Computed values

Within DFT (PBEsol), the band of the C-H stretch of CH2 bonded to C and N (the lower in wavenumber of 2 such; one mode per cell) at the reacting site after the step O-H* + Hf(NEtMe)4 → O-Hf(NEtMe)3* + HNEtMe on Si(100)-(2×1), with one OH and one H on each dimer, and every OH on the same side of the row (1.2 nm² cell) (remark: the product may have lower forms) is found to have an average length of the stretching bonds of 1.114 Å.
Within r2SCAN+rVV10, the band of the antisymmetric N-C stretch of CH3 bonded to N (mixed with the rock of CH3 bonded to N; skeletal bend at HfH bonded to five C, N and O; one mode per cell) at the reacting site after the step O-Hf(C5H5)(NMe2)2* → O-HfH(C5H5)(NMe2)* + MeN=CH2 (earlier: HfCp(NMe2)3 binds at O-H and loses NMe2 as HNMe2) on Q³ α-cristobalite SiO2(101) surface (4.9 SiOH nm⁻²) (1.6 nm² surface cell) (remark: the product may have lower forms) is found to have an average length of the stretching bonds of 1.450 Å, an interatomic force constant along the bond axis, from the Cartesian Hessian of 20.2 eV/Å² and a fraction of the band's vibrational character from the assigned motion of 48 %.